Calculations on BiAgBaS3 (P21/m) with PBEsol yield a Debye temperature from elastic wave velocities of 229.4 K.
Calculations on TiClI3 (P63mc) with rVV10 yield an atomic volume of 39.7 Å³ per atom.
Calculations on Sn4CuNi (P4/mmm) ([110]–[001] shear strain: +2.4%) with AM05 yield a density of states within about 0.2 eV of the Fermi energy of 0.365 states/eV per atom, a strain energy of 1.029 meV atom⁻¹ and a τ of 0.631 GPa.
With r²SCAN, we obtain for CoPd (P4/mmm) a volumetric mass density of 10.46 g/cc, an average nearest-neighbor distance ⟨d_NN⟩ of 2.640 Å, an a-axis lattice constant of 2.640 Å, a unit-cell parameter c of 3.767 Å and an average of the 12 shortest interatomic distances from the Co site of 2.648 Å.